Calculated properties

At the r2SCAN + T-matrix and Boltzmann transport level, an As atom occupying an O lattice site (AsO) in m-HfO2 (3-fold O site, q = +1, relaxed to an off-site As_i–V_O-like geometry, no phonon–carrier scattering, defect density 1e20 cm⁻³, isotropic average) (remark: this method missed its lab check on dopants that give free carriers; the defect's scattering is probably a little low; the host's anharmonic force constants fit less well than usual) shows a lattice thermal conductivity at 300 K with defect scattering from force-constant changes only of 9.60 W m⁻¹ K⁻¹.
According to PBEsol (partly with r2SCAN force constants) + T-matrix and Boltzmann transport, a Nb atom occupying a Si lattice site (NbSi) in 4H-SiC (4H structure, k site of the Si sublattice, defect charge -1, 2 unpaired spins, 1E20 defects/cm3, scattering by free electrons and holes omitted, mean over crystal directions) (remark: the same calculation in r2SCAN missed its lab check on dopants that give free carriers; the defect's scattering is probably a little low; leaves out scattering by the defect's spin or reorientation; rough, as its electronic state depends on the k-points; sensitive to a small gap between the defect's levels) has a κph at 300 K for a 20 nm phonon-boundary scattering length of 23.9 W m⁻¹ K⁻¹, a κph at 300 K for a 100 nm phonon-boundary scattering length of 48.2 W m⁻¹ K⁻¹ and a κph at 300 K for a 1000 nm phonon-boundary scattering length of 76.4 W m⁻¹ K⁻¹.